{"formula": "hexagonal GeIr3Si2Ti3", "sg": "P-62m", "case": "under an applied pressure of 12 GPa", "xc": "PBEsol", "cell parameter a [Å]": 6.183, "cell parameter along the c axis [Å]": 3.781, "density ρ [g cm⁻³]": 11.26, "mean nearest-neighbor separation [Å]": 2.451, "mean distance d_avg of the 12 nearest atoms from the Ir site [Å]": 2.705}
{"formula": "monoclinic MnCo2Pd5 intermetallic", "sg": "Pm", "xc": "MACE-MPA-0 (machine-learned potential)", "remark": "without LO-TO splitting", "highest Γ-point phonon frequency [1/cm]": 233}